Tl₁₂Ru₁₂O₄₁ [No. 156] by r²SCAN -> formation energy per atom -1.1 eV atom⁻¹
ordered Ge₀.₀₅Si₀.₉₅C [No. 6] by r2SCAN+rVV10 -> theoretical bandgap energy 2.5 eV